{"compound": "amorphous Si3N4 with 4.3 NH2 and 4.3 NH per nm²", "system": "reaction N-H* + MoF6 → N-MoF5* + HF at a full inhibitor layer of acetic acid (bound by AcOH + NH2* → C2H3O2* + NH3; 4.3 per nm²), less one molecule per cell,, 1.16 nm² cell", "method": "optB88-vdW//r2SCAN+rVV10", "remark": "not checked against measurements; its edge-sharing tetrahedra may be unusually reactive; one patch of a glass that a learned potential made; the slab has a lower form", "energy of the transition state with respect to the separated reactants [eV]": 0.43, "energy barrier with respect to the adsorbed state [eV]": 1.21, "ΔE‡ shift of the TS level by the inhibitor (inhibited − uninhibited, best site on each) [eV]": 0.95, "final-state energy with products adsorbed, relative to reactants at infinite separation [eV]": -0.93, "net reaction energy with reactants and products at infinite separation [eV]": -0.45}
{"compound": "Cl-terminated Si(001)-(2×1) with rebonded SB steps", "system": "reaction H2(g) + Cl* → H* + HCl(g) (exchange with a surface group; the two bonds swap partners) at a surface Si atom that is rebonded to a step, 4.73 nm² surface cell", "method": "r2SCAN+rVV10", "remark": "not checked against measurements; includes a rearrangement after desorption", "energy of desorption of the gaseous product [eV]": -0.07}
{"compound": "Mo(110), with half a layer of O in threefold hollows (2×1)", "system": "N atom (bonded to N, and to 2 Mo of the surface) of intact adsorbed N2O, coverage 0.89 per nm²", "method": "r2SCAN ΔSCF on r2SCAN+rVV10 geometries", "remark": "not checked against measurements; at best metastable, as a reacted form is lower", "N 1s binding energy shift relative to N bonded to N in gas-phase N₂O, after adding the work function of the adsorbate-free surface [eV]": -6.22, "N 1s core-level shift in the initial-state approximation (referenced to N bonded to N in gas-phase N₂O, with the pre-adsorption work function added) [eV]": -0.97, "final-state contribution ΔE_final to the N 1s BE shift from N bonded to a neighboring N in gaseous N₂O (vacuum-referenced by adding the adsorbate-free surface's work function) [eV]": -5.25}
{"compound": "amorphous SiO₂ surface with Si-CH₃ species at an areal density of 4.1 nm⁻²", "system": "O atom (in C3H6O; bonded to C, and to Si of the surface) of reacted acetone (turned into C4H9O (with CH3 from the slab, on Si)), surface concentration Γ = 0.69 nm⁻²", "method": "r2SCAN+rVV10", "remark": "one small patch, and a learned potential made the glass; other products may be lower", "bond distance R(O–C) [Å]": 1.45, "distance from adsorbate O to the bonded surface Si atom [Å]": 1.62, "height above the topmost non-hydrogen atom of the adsorbate-free surface [Å]": -0.5}
{"compound": "monoclinic HfO2(010) between Mo(110) electrodes with 5.6 more O per nm²", "system": "Hf atom (bonded to 6 O at 2.04 to 2.31 Å; 2.7 Å into the monoclinic HfO2(010) from the electrode's outer plane) in a stack", "method": "r2SCAN meta-GGA", "remark": "one small model of the interface", "Hf Bader charge (ground state) [e]": 2.54, "electron gain on the core-hole atom in bands within about 1 eV of the Fermi level": 0.48}
{"compound": "4H-SiC", "system": "Mg atom occupying a Si lattice site, Si_k site, net magnetic moment 2 μB when the charge is 0 and 1 μB when it is -1", "method": "DD-r2SCAN", "remark": "such values missed their lab check", "vertical emission energy for radiative electron capture at charge state 0 [eV]": 2.33, "vertical absorption energy for exciting an electron from the defect at charge -1 to the conduction band [eV]": 2.99, "classical (Franck-Condon) emission energy for radiative hole capture at charge -1 [eV]": 0.51, "vertical valence-band-to-defect transition energy, initial charge 0 [eV]": 1.18}
{"compound": "sapphire (Al₂O₃)", "system": "P atom occupying an Al lattice site, -1 charge state, S = 1/2, symmetry close to C3", "method": "r2SCAN on HSE06 geometries", "N↑ − N↓ summed over all Al atoms [electrons]": 0.02, "N↑ − N↓ summed over all O atoms [electrons]": 0.32, "N↑ − N↓ summed over all P atoms [electrons]": 0.67}
{"compound": "gas-phase reaction NiCl2(py) → NiCl2 + pyridine", "system": "py: pyridine", "method": "ωB97M-V//PBE0-D3(BJ)", "remark": "this method missed its lab check", "bond-breaking enthalpy at 298 K [kJ/mol]": 134.8, "reaction Gibbs free energy at 298 K and 1 bar [kJ/mol]": 92, "reaction Gibbs free energy at 500 K and 1 bar [kJ/mol]": 61, "reaction Gibbs free energy at 700 K and 1 bar [kJ/mol]": 32}
{"compound": "amorphous Al2O3 on amorphous SiO2", "system": "O atom (bonded to 2 Si at 1.61 to 1.62 Å with an angle of 161°; 6.2 Å into the amorphous SiO2 from the interface) in a stack", "method": "HSE06 ΔSCF", "remark": "atoms' shifts narrowly missed their lab check; one small model of the interface; includes this model's interface dipole", "O 1s core-level shift with respect to the mean binding energy in the a-Al₂O₃ interior [eV]": 0.48}
{"compound": "uncovered TiN(100) surface", "system": "reaction BH3 → BH2* + H* (dissociative adsorption), 1.16 nm² surface cell", "method": "rev-vdW-DF2//r2SCAN+rVV10", "remark": "not checked against measurements", "E_ads before reaction (negative = bound) [eV]": -2.35, "energy change on going from the separated reactants to the product [eV]": -1.17}
{"compound": "gas-phase reaction CH3CH2I → C2H5 + I", "method": "r2SCAN+rVV10//PBE0-D3(BJ)", "enthalpy of reaction at 298 K [kJ/mol]": 214.0}
{"compound": "shorted MFM capacitor with a Pca21 HfO₂(001) ferroelectric layer and SrVO₃(001) electrodes (VO₂ termination)", "system": "8 cation planes thick, cubic perovskite SrVO3 strained to fit the film, abrupt single-domain model, polarization counted from cubic fluorite", "method": "PBEsol on r2SCAN+rVV10 geometries", "remark": "the same calculation in HSE06 missed its lab check; the electrode is strained by up to 7.2%; an electrode reconstructed; sensitive to spin", "Schottky barrier for electrons Φ_Bn (P away from the contact) [eV]": 2.19, "electron Schottky barrier height with polarization pointing toward the interface [eV]": 2.76, "hole Schottky barrier height with polarization pointing away from the interface [eV]": 2.23, "hole injection barrier at the electrode to which the polarization points [eV]": 1.66}
{"compound": "initially clean m-HfO₂(001) with 5.7 HF/nm² adsorbed (rearranged structure)", "system": "reaction HF(g) → HF(surface, split or whole), 1.05 nm² surface cell", "method": "HSE06//r2SCAN+rVV10", "remark": "not checked against measurements; a rebuilt layer, which a real surface needn't reach", "average reaction energy from zero to this coverage [eV]": -1.92, "coverage-averaged reaction energy, 2.8 nm⁻² → this coverage [eV]": -1.65}
{"compound": "amorphous Ga-Zn-O with Ga:Zn = 2:1", "system": "O atom (neighbours Ga at 1.85 Å (which has 3 O), Ga at 1.87 Å (4 O), Ga at 1.99 Å (5 O); 3.48 Å from the defect) at an O vacancy (charge +1; the missing O was bonded to 2 Ga and 1 Zn; nearest metals Ga at 1.8 Å, Zn at 2.4 Å, Ga at 3.0 Å, Ga at 3.1 Å and Ga at 3.2 Å)", "method": "LAK on r2SCAN geometries", "remark": "a learned potential made the glass; this form is never the stable one in HSE06", "s-channel spin population in the atom's projector augmented-wave sphere [electrons]": 0.007, "atomic p spin population (PAW sphere) [electrons]": 0.053}
{"compound": "a free-standing (100) film of 8 cation layers cut from cubic (Fm-3m) ZrO2", "system": "bare, held to its symmetry", "method": "r2SCAN+rVV10", "remark": "not checked against measurements; keeps its phase only while its symmetry is held", "surface excess stress parallel to the cell edge of length 5.08 Å (positive values indicate tension) [N/m]": -6.58, "transverse surface stress (90° to the 5.08 Å cell axis, tensile > 0) [N/m]": -1.01, "shear surface stress along the 5.08 Å cell edge (absolute value) [N/m]": 0.00}
{"compound": "gas-phase dissociation GaMe(NEt2)⁺ → GaMe + NEt2⁺ (rearranged)", "method": "ωB97M-V//ωB97X-D3(BJ)", "remark": "not checked against measurements", "dissociation energy D_0 [eV]": 0.89}
{"compound": "Ru(0001) with 6.0 Cl per nm² on its terrace", "system": "etch step *RuOCl + *Cl → RuOCl2(g) (the Ru is an adatom, and takes Cl from the terrace), 1.01 nm² cell", "method": "rev-vdW-DF2//r2SCAN+rVV10", "remark": "not checked against measurements; its electronic state is in doubt; the open-shell product is less sure", "reaction energy including product desorption [eV]": 3.97, "ΔE_des of the gaseous product [eV]": 4.02}
{"compound": "wurtzite AlN with 2.08% Li and 4.17% Hf on the cation sublattice", "system": "0 GPa, Al₄₅Hf₂LiN₄₈ quasirandom supercell, single configuration", "method": "DFT (PBEsol)", "static relative permittivity ε_r normal to c at constant strain": 8.58, "static k value along c at fixed strain": 10.54}
{"compound": "hydroxylated β-Ga2O3(010), with 5.8 terminal OH and 5.8 bridging OH per nm², after replacing 8.7 OH per nm² by Cl", "system": "reaction OH(surface) + 1/2 Cl2(g) → Cl(surface) + 1/2 O2(g) + 1/2 H2(g), 1.37 nm² cell", "method": "rev-vdW-DF2//r2SCAN+rVV10", "remark": "not checked against measurements; a rebuilt layer, which a real surface needn't reach", "average reaction energy from zero to this coverage [eV]": 1.42}
{"compound": "amorphous In-Ga-Zn oxide (In:Ga:Zn = 5:1:6)", "system": "O vacancy holding two H (charge +1; as two H on metals; the missing O was bonded to 2 In and 1 Ga; nearest metals Ga at 1.7 Å, In at 2.1 Å, Zn at 3.1 Å, In at 3.3 Å and Zn at 3.3 Å)", "method": "HSE06 on r2SCAN geometries", "remark": "not checked against measurements; a learned potential made the glass; the structure isn't a minimum in HSE06; this form is never the stable one in HSE06", "overall ESR hyperfine broadening from In, Ga and H nuclei (standard deviation σ) [mT]": 19.7, "square root of the second central moment of the full EPR spectrum due to In, Ga and H hyperfine interactions without the nucleus contributing most [mT]": 9.4, "spin delocalization (participation ratio, fraction of the ~160-atom cell)": 0.032}
{"compound": "the reaction NH2NH* → NHNH* + H* on Mo/N-terminated β-Mo2N(001)", "method": "optB88-vdW//rev-vdW-DF2", "remark": "the same calculation in rev-vdW-DF2 missed its lab check", "activation energy from the adsorbed reactant [eV]": 0.80}
{"compound": "the Ca vacancy on Ca/Si-terminated R-3m CaSi2(10-11)", "system": "ideal cut, lowest-energy termination", "method": "RPBE", "remark": "the same calculation in r2SCAN missed its lab check on pure metals' adatoms; uses lower magnetic states in which it wasn't relaxed; this ideal face wouldn't be stable in equilibrium", "E_m (∥ [010]) [eV]": 0.53, "activation energy Q for [010] diffusion, formation plus migration, at exact stoichiometry and 300 °C [eV]": 0.85}
{"compound": "holes self-trapped as a peroxide in the +2 charge state in amorphous indium zinc oxide (In:Zn atomic ratio 2:1)", "system": "on atoms within a few Å of an O site at the top of the valence band, originally bonded to Zn at 1.91 Å, Zn at 2.13 Å, In at 2.14 Å, In at 2.18 Å", "method": "DD-PBE0", "remark": "a learned potential made the glass; not checked against measurements, and a related check on crystals missed; a single hole may be bound too weakly; one site in one model; includes a lasting rearrangement of the glass", "trap depth E_c − E_t (2+/+) [eV]": 0.80, "trap level E_t − E_v (2+/+) [eV]": 1.74}
{"compound": "cation-codoped polar orthorhombic Hf₀.₅Zr₀.₅O₂ containing Ba (6.25% of cation sites) and Ta (12.5% of cation sites)", "system": "mechanically free, single Hf₁₃Zr₁₃Ta₄Ba₂O₆₄ SQS, monodomain, long axis as 1, polarization as 3, sign of P taken from the fluorite reference", "method": "DFT (PBEsol)", "remark": "not checked against measurements", "elastic tensor component C44 [GPa]": 81, "elastic tensor component C55 [GPa]": 75, "elastic tensor component C66 [GPa]": 103}
{"compound": "gas-phase NH₂⁺ formation via e⁻ + SbBr₂(NH₂) → SbBr₂ + NH₂⁺ + 2e⁻", "method": "ωB97M-V//ωB97X-D3(BJ)", "remark": "not checked against measurements", "thermochemical onset at 0 K [eV]": 13.88}
{"compound": "HfN", "space_group": "Fm-3m", "system": "vacancy-mediated migration of Al, substitutional on the N site, paired with V_N", "method": "RPBE on r2SCAN geometries", "remark": "not checked against measurements", "solute–vacancy binding energy (positive = attractive) [eV]": 0.26}
{"compound": "scission of chemisorbed Si₃H₈ into adsorbed SiH₃SiH₂ and adsorbed SiH₃ on CsCl-type RuSi(110) with Ru/Si termination", "method": "harmonic transition-state theory on rev-vdW-DF2", "remark": "this method missed its lab check on barriers; an adsorbate has partly split; the barrier may be too low, as DFT didn't follow the whole path; it probably has a faster way to split", "log₁₀ of the forward rate constant k_f (s⁻¹) at 200 °C": 1.3, "log₁₀ of the forward rate constant k_f (s⁻¹) at 300 °C": 3.5, "log₁₀ of the forward rate constant k_f (s⁻¹) at 400 °C": 5.0}
{"compound": "Ga dangling bond (two As and one O neighbours) near the interface of Al₂O₃ on Ga-terminated GaAs(001)", "system": "0.5 Å into the GaAs from interface 2, the lower cation-terminated (001) face of GaAs against Al2O3, total charge +1, reaction: Ga-H + H in a bond of the channel → bare Ga + H2", "method": "HSE06 hybrid DFT", "remark": "one path at one site in one model; the bonds that change differ from those named; the reactants have a lower arrangement; not checked against measurements", "E_IS relative to isolated DB⁰ + H₂(g) + h⁺ at the GaAs VBM [eV]": -0.28}
{"compound": "single Ru adatom on W(110) with 0.25 ML Si substituted into the top layer", "method": "r2SCAN+rVV10", "remark": "not checked against measurements; the added element's arrangement is assumed", "surface migration energy by the hopping mechanism, easiest direction [eV]": 1.131, "exchange-mechanism migration barrier of the adatom at the surface [eV]": 0.575}
{"compound": "amorphous mixed oxide of indium, gallium and zinc in the atomic proportions 1:3:2", "system": "Ga atom (neighbours O at 1.89, 1.97, 1.97 and 2.06 Å; H at 1.64 Å; nearest metal Ga at 3.02 Å; 1.64 Å from the defect) at interstitial H (charge -1; as H on metal; nearest metals Ga at 1.6 Å, Zn at 1.8 Å, Ga at 3.0 Å, Ga at 3.3 Å and Zn at 3.4 Å)", "method": "r2SCAN ΔSCF", "remark": "not checked against measurements; a learned potential made the glass; usually not the lowest form at this charge; without the cell's charged background, about 0.2 eV higher per unit of positive charge", "gallium 2p core-level binding energy minus its mean value in the film without defects [eV]": -0.23}
{"compound": "tetragonal (P42/nmc) ZrO2 with Gd on 6.25% of the cation sites and compensating vacancies on 1.56% of the O sites", "system": "clamped to the polar phase's (111) plane at -2% biaxial strain, in its own lowest orientation, one quasi-random Zr30Gd2O63 cell", "method": "r2SCAN+rVV10", "CN_eff(Gd)": 7.8, "average length of bonds to Gd [Å]": 2.338, "CN_eff(Zr)": 6.7, "average length of bonds to Zr [Å]": 2.150, "CN_eff(O)": 3.4, "average length of bonds to O [Å]": 2.159}
{"compound": "amorphous mixed oxide of indium, gallium and zinc in the atomic proportions 10:1:1", "system": "O atom (bonded to 4 In at 2.11 to 2.33 Å), defect-free, melt-quenched sample 1", "method": "r2SCAN with semicore states", "remark": "such values missed their lab check; a learned potential made the glass; the sign means little, as η is near 1", "¹⁷O quadrupolar coupling constant C_Q [MHz]": -2.24}